Formula & Space group & Functional & Enthalpy of formation [eV/atom] \\
\hline
Li2SOH2 & Pmn21 & hybrid DFT (HSE06) & -1.20 \\